DFT results

DFT-HSE06 predicts that the Fe_Ga–P_N complex in wurtzite gallium nitride in No. 186 (charge +1, spin 2, about C3v symmetry, nucleus: Ga with 4 N at 1.94 to 1.96 Å, 3.24 Å from the atom with the most spin, mean of 6 alike) (remark: may be spin-contaminated) has a nuclear quadrupole coupling constant (NQCC) of gallium-69 of -6.03 MHz, a quadrupole asymmetry parameter of 0.82, a Voronoi atomic spin population ρ of 0.010 electrons, a PAW-sphere s spin population of the atom of 0.002 electrons, an integrated p spin density inside the atomic PAW sphere of 0.006 electrons and a d-orbital spin population in the atom's PAW sphere of 0.004 electrons.
r²SCAN on HSE06 geometries predicts that the F_O–Li_Ga complex in monoclinic gallium(III) oxide (charge 0, spin 1/2, on the Ga site with 4 O at a mean 1.84 Å and the O site with 3 Ga at a mean 1.91 Å, about C1 symmetry, nucleus: Ga with 4 O at 1.82 to 1.89 Å, 1.89 Å from the atom with the most spin) (remark: the sign means little, as η is near 1) has a nuclear quadrupole coupling constant (NQCC) of gallium-69 of -22.1 MHz.
DFT-HSE06 gives a vanadium-for-gallium substitution in InGaZnO4 (IGZO) in No. 10 (Ga and Zn ordered in rows, charge 0, spin 1, about Cs symmetry, nucleus: Ga with 5 O at 1.87 to 2.15 Å, 3.09 Å from the atom with the most spin) a nuclear quadrupole coupling constant (NQCC) of gallium-69 of 8.17 MHz, a quadrupole asymmetry parameter of 0.23, a Voronoi atomic spin population ρ of 0.006 electrons, a PAW-sphere s spin population of the atom of 0.005 electrons and an integrated p spin density inside the atomic PAW sphere of 0.002 electrons.